DFT results

Formula	Case	Theory	Remark	Result
gaseous Al(MeCp)Me⁺	singlet, cation of: methyl(methylcyclopentadienyl)aluminium	ωB97X-D3(BJ)	-	shortest Al-C distance (center to ligand) 1.910 Å; longest Al-C distance (center to ligand) 2.143 Å; C-Al-MeCp angle 179 degrees
gaseous PbCl2	name: lead dichloride	ωB97M-V//ωB97X-D3(BJ)	-	Cl 3p share of the orbital emptied by vertical ionization 70 %; Pb 6s share of the orbital emptied by vertical ionization 16 %; Pb 6p share of the orbital emptied by vertical ionization 12 %; root-mean-square radius of the orbital emptied by vertical ionization 2.2 Å
decomposition of adsorbed BHOCH(CH2N(CH3)2)(CH3) to adsorbed 1-dimethylamino-2-propoxide and adsorbed BH on Cu(111)	dmap: 1-dimethylamino-2-propoxide	rev-vdW-DF2	-	B-O distance in the transition state (breaking bond) 2.16 Å; magnitude of the transition state's imaginary frequency (rigid slab) 297 cm-1; net Bader charge on the adsorbate in the transition state -0.47 e; zero-point correction to the forward barrier -0.05 eV
amorphous Al2O3 with 7.2 OH per 100 Å² of surface	reaction [C5H7O2]* + Mo(C6H6)2 → [C5H7O2]Mo(C6H6)* + C6H6 at a full inhibitor layer of acetylacetone (enol) (bound by Hacac + OH* → C5H7O2* + H2O; 3.6 per nm²), 1.11 nm² cell, gas at 10 Pa	transition-state theory on r2SCAN+rVV10	not checked against measurements; a structure isn't fully relaxed; from a constrained structure, not a true saddle; one patch of a glass that a learned potential made; the slab has a lower form; the top may be a constrained point on the way into the layer; the true top may be higher; with estimated vibrations	log10 of the net rate per site in s⁻¹, ignoring competing reactions (150 °C) -15.2; log10 of the net rate per site in s⁻¹, ignoring competing reactions (250 °C) -12.1; log10 of the net rate per site in s⁻¹, ignoring competing reactions (350 °C) -10.0
gas-phase ion-pair formation e⁻ + BH(NEt2) → B(NEt2)⁺ + H⁻ + e⁻	-	CCSD(T)//ωB97X-D3(BJ)	not checked against measurements	thermochemical threshold energy at 0 K 10.23 eV
Y-doped tetragonal (P42/nmc) ZrO2 with Y on 12.5% of cation sites and compensating vacancies on 3.12% of O sites	clamped to the polar phase's (111) plane at -2% biaxial strain, in its own lowest orientation, one quasi-random Zr28Y4O62 cell	r2SCAN+rVV10	-	effective coordination number of Y 7.8; mean bond length of Y 2.324 Å; effective coordination number of Zr 6.8; mean bond length of Zr 2.152 Å; effective coordination number of O 3.5; mean bond length of O 2.169 Å
the gas-phase ion-pair formation e⁻ + ZrCp2Me → ZrCp2⁺ + CH3⁻ + e⁻	-	ωB97M-V//ωB97X-D3(BJ)	not checked against measurements	thermochemical threshold energy at 0 K 8.10 eV
wurtzite GaN with Hf on 6.25% of the cation sites and compensating vacancies on 2.08% of the cation sites	stress-free, one quasi-random Ga44Hf3N48 cell, single domain	GGA-PBEsol	not checked against measurements	elastic constant C11 312 GPa; elastic constant C12 126 GPa; elastic constant C13 95 GPa; elastic constant C33 331 GPa; elastic constant C44 82 GPa